First-principles data

Task: estimate the DFT (r2SCAN) result for ordered Sn0.5Ge0.5C3 (P3m1).
Answer: average DOS within approximately ±0.2 eV of the Fermi level 0.154 states/eV per atom